Simulation summary

* interstitial O defect in the near-interface region of a SiO2/4H-SiC(1-100) stack, 0.1 Å inside a-SiO2 from interface 2, Si coordination number 3 (q = +2) and 2 (q = -2): HSE06 (remark: one site in one model; includes a wider rearrangement of the stack; the defect moves or rebonds away from this site; its depth differs with its charge; this method missed its lab check) (+2/+1) charge transition level above the VBM of 4H-SiC 0.82 eV, ε(+2/+1) relative to the conduction band minimum of 4H-SiC, measured downward 2.31 eV, (+2/+1) charge transition level above the a-SiO2 VBM 3.32 eV, trap depth below the conduction band of amorphous SiO2, +2/+1 transition 4.16 eV